Formula; Space group; Theory; Remark; Formation energy [eV per atom]
monoclinic Cd2Sn2AsBiSb2; C2; r²SCAN; -; -0.08
MgMoN2; P63mc; RPA@r²SCAN; doubtful: it includes the strain energy of another functional's geometry; -0.60
NiSnIn; Imma; r²SCAN; -; -0.03
cubic K2HfRuO6; Fm-3m; MACE-MPA-0 (machine-learned potential); -; -2.09
hexagonal TaRhRu; P63/mmc; HSE06; -; -0.53
trigonal MgZn5S4Se2; P3m1; GGA-PBEsol; -; -0.84
KScHf2O6; Imm2; HSE06; -; -3.27
hexagonal YScO3; P63/mmc; r²SCAN+D3(BJ); -; -3.89
cubic NiAu2Zn; Fm-3m; mBEEF; -; -0.13
HfMo3S5Te3; P3m1; rVV10; -; -0.70
tetragonal TmBi2O4I; P4/mmm; SevenNet-l3i5 (machine-learned potential); -; -1.96
Ti2ZnAl; P4/mmm; SevenNet-0 (machine-learned potential); -; -0.39